| Compound | Case | Method | Remark | Ground-state Bader charge of W [e] | Bader charge on W in the core-hole state, including the charge of the hole [e] |
|---|---|---|---|---|---|
| clean W(110) | surface W atom (bonded to 10 W, and to S of the adsorbate; 0.1 Å above the adsorbate-free surface's top heavy atom; one of 2 alike) beside intact adsorbed EtSH, adsorbed at a surface density of 0.88 × 10¹⁴ per cm² | r2SCAN on r2SCAN+rVV10 geometries | at best metastable, as a reacted form is lower | 0.14 | -0.45 |